Task: estimate the PBEsol result for cubic Ba2CeGeO6 (space group Fm-3m).
Answer: net moment 0.0 μB per atom

Q: What does r2SCAN give for cubic LiNbRhGa (space group F-43m)?
A: The net moment is 0.0 μB per atom.

Task: estimate the r2SCAN result for Mg2Au (space group P6222).
Answer: net moment 0.0 μB per atom

Q: What does r2SCAN give for tetragonal LaCoGe (space group P4/nmm)?
A: The net moment is 0.0 μB per atom.

Task: estimate the r2SCAN result for Ti5C4H (space group C2/m).
Answer: net moment 0.0 μB per atom

Q: What does r2SCAN give for cubic NaPb2IO6 (space group Pa-3)?
A: The net moment is 0.0 μB per atom.

Task: estimate the r2SCAN result for orthorhombic PrNiIn4 (space group Cmcm) (remark: 4f moments left out).
Answer: net moment 0.0 μB per atom

Task: estimate the r2SCAN result for tetragonal BaMo4N5 (space group P4/mmm).
Answer: net moment 0.0 μB per atom